r2SCAN gives strontium orthogermanate (Sr2GeO4) (Fddd) a volume per atom of 16.1 Å³ per atom. HSE06 gives N substituting for O (site 2 of 2) in LaSi2TaO8 (I-4) (1 in 32) (remark: doubtful: the cells may differ in a second way, such as a distortion that only some of them made, so their differences needn't come from the stated change) a computed maximum gap around the Fermi energy of 2.752 eV and a computed energy gap between occupied and unoccupied states of 2.752 eV.